Compound  Functional  log10 of the forward rate coefficient in s⁻¹ at 200 °C  log10 of the forward rate coefficient in s⁻¹ at 300 °C  log10 of the forward rate coefficient in s⁻¹ at 400 °C  log₁₀(k_−1/s⁻¹), reverse step, per site with θ = 1 for each reacting adsorbate, T = 300 °C
CH$_{2}$(a) → CH(a) + H(a) on the Ru(10$\bar{1}$1) facet  harmonic transition-state theory on RPBE//rev-vdW-DF2  11.9  12.1  12.2  4.3